Simulation summary

Ti3NiIr2GaAl2 (Amm2) was studied in r2SCAN, where its volume per atom equals 14.6 Å3/atom.